DFT results

Within r2SCAN+rVV10, the etch step (*O)Si(OH)3 + HCOOH(g) → *OH + Si(OCHO)(OH)3(g) (HCOOH breaking the last Si-O back bond; once the site has reacted with 2 H2O) on amorphous SiO₂ with a surface OH concentration of 4.1 × 10¹⁴ cm⁻² (Si center with Si-O distances of 1.61, 1.61, 1.63 and 1.65 Å before reaction, 1.63 Å bond cleaved, 1.45 nm² simulation cell) (remark: one patch of a glass that a learned potential made; one site of one small amorphous model; the surface is metastable, as it has a lower form) is found to have an O–H distance of the newly created bond at the product geometry of 0.98 Å.